[r2SCAN+rVV10] NbTe2, sheet: work function Φ = 5.19 eV
[LDA] Mg4NbRh5 in P4/mmm, (110) facet, d_slab = 8.8 Å: work function Φ = 4.30 eV
[r²SCAN] InTeS2 in R-3m, (11-20) facet, d_slab = 3.8 Å (remark: doubtful): work function Φ = 5.44 eV
[r²SCAN] Sc2Ge in P4/nmm, (001) surface, 14.8 Å film: work function Φ = 3.03 eV
[PBEsol] Ti2NiZn5 in I4/mmm, (100) facet, d_slab = 5.7 Å: work function Φ = 4.32 eV
[r2SCAN+D3(BJ)-ATM] Zr2VC in P63/mmc, (11-20) surface, 4.8 Å film (remark: doubtful): work function Φ = 3.29 eV
[PBEsol] Sc4GeS3 in I4/mmm, (100) facet, d_slab = 13.1 Å: work function Φ = 3.31 eV
[r2SCAN+SOC] MnIr2Al4, (0001) film, about 13 Å thick (on the ordered crystal's own axes), with Ga for the outermost Al: work function Φ = 4.49 eV
[r²SCAN] Fr2PtH2 in I4/mmm, (100) facet, d_slab = 6.6 Å: work function Φ = 2.40 eV
[PBEsol] CaVB4 in P6/mmm, (11-20) surface, 9.1 Å film: work function Φ = 3.46 eV
[r²SCAN] ScSbSe3, Pb incorporated on the Sb sublattice in a sheet, 1 in every 4 substituted (remark: doubtful): work function Φ = 6.05 eV
[optB88-vdW] TiHf2NbO8 in Cmmm, (010) facet, d_slab = 10.2 Å (remark: doubtful): work function Φ = 4.04 eV
[PBEsol] CdSn4Te5 in I4, (110) facet, d_slab = 13.9 Å: work function Φ = 4.29 eV
[r²SCAN] TaW2Mo2 in R-3m, (0001) facet, d_slab = 4.6 Å: work function Φ = 3.87 eV
[v2-sregTM] ZrCd in P4/nmm, (110) facet, d_slab = 8.7 Å: work function Φ = 3.77 eV
[HSE06] FePt5 in P-62m, (10-10) facet, d_slab = 4.1 Å: work function Φ = 4.95 eV
[r2SCAN+rVV10] IrAl3 in P6_3/mmc, (0001) facet, d_slab = 3.9 Å: work function Φ = 3.52 eV
[PBEsol] NbMo in P4/nmm, (100) surface, 9.0 Å film: work function Φ = 4.49 eV
[HSE06] CaZn3Al in I4mm, (100) facet, d_slab = 10.4 Å: work function Φ = 3.79 eV
[HSE06] HfZr2Ru3 in P-3m1, (10-10) facet, d_slab = 3.9 Å: work function Φ = 3.63 eV
[r²SCAN] Au5Cu, (100) surface slab, ~10 Å thick, outermost Au replaced by Zn: work function Φ = 4.17 eV
[HSE06] Pd3AuIn in Cmcm, (100) facet, d_slab = 6.9 Å: work function Φ = 4.81 eV
[HISS] GeO2, (001) surface slab, ~10 Å thick, outermost O replaced by Te (remark: doubtful: this k-mesh is coarse for a metal): work function Φ = 5.78 eV
[PBEsol] Sc3Ru2Ir in P4/mmm, (110) facet, d_slab = 9.0 Å: work function Φ = 4.17 eV
[HSE06] CuZn2Al, (100) surface slab, ≈9-Å-thick layer with the outermost Al substituted by In, indices in the ordered crystal's lattice basis: work function Φ = 4.23 eV
[vdW-DF-cx] Lu2PbCl2 in R-3m, sheet, 3 layers: work function Φ = 3.39 eV
[LDA] HfTi2Al4 in I4/mmm, (101) facet, d_slab = 16.6 Å: work function Φ = 4.58 eV
[LDA] Zr4CrZn3 in P4/mmm, (110) facet, d_slab = 4.6 Å: work function Φ = 3.55 eV
[PBEsol] Zr2NbRh in P4/mmm, (110) facet, d_slab = 11.6 Å: work function Φ = 4.02 eV
[r2SCAN+SOC] LaZnSi in I4_1md, (110) facet, d_slab = 4.5 Å: work function Φ = 3.11 eV
[LDA] LaCuZnGa2 in I-4m2, (100) facet, d_slab = 8.5 Å: work function Φ = 3.84 eV
[PBEsol] Nb3N2 in R-3c, (0001) facet, d_slab = 10.3 Å: work function Φ = 4.81 eV